DFT results

Crystal, Method, Remark, Reaction energy for separately adsorbed reactants and products [eV]
reaction CO* → C* + O* on Si/Ti-terminated C54-TiSi2(131) (axes a < b < c), optB88-vdW//rev-vdW-DF2, not checked against measurements; the surface itself rearranges, -1.20